crystal; space group; theory; bulk modulus B_0 [GPa]; experiment
ZnTi2CsSb5; Cmmm; r2SCAN+rVV10; 30; -
HfTeS; Pnma; DFT (r2SCAN); 102; -
ScNa3Ge2Se6; P312; r2SCAN+rVV10; 34; -
Fe2TiHf; Fm-3m; DFT (r2SCAN); 192; -
BeLa3N3; P4/mmm; DFT (r2SCAN); 116; -
Hg2Zr3N2; R-3m; DFT (r2SCAN); 139; -
Ni2Pr2Li; P4/mbm; DFT (r2SCAN); 53; -
Ag9Au17Bi; Imm2; DFT-PBEsol; 147; -
Te2Se; P63mc; r2SCAN+rVV10; 28; -
CdSiP2; Pna21; r2SCAN+rVV10; 85; CdSiP2 (chalcopyrite, I-42d): bulk modulus 97 GPa
Ga2Pt2Mg3Sr; P3m1; DFT (r2SCAN); 57; -
NiSrO3; P-3c1; r2SCAN+U; 98; -